First-principles data

Cd2Pb4SeS3Te2 (space group Cm) | r2SCAN meta-GGA | electron effective mass m*: 0.24 m0
yttrium scandium gallium nitride Y2Sc2GaN5 (space group Immm) | HLE16 (remark: doubtful) | electron effective mass m*: 0.42 m0
Ga2In2S3Se (space group Cm) | HSE06+D3(BJ) | electron effective mass m*: 0.21 m0
barium hafnium titanium oxide Ba3Hf2TiO9 (space group P-3m1) | GGA-PBEsol | electron effective mass m*: 0.65 m0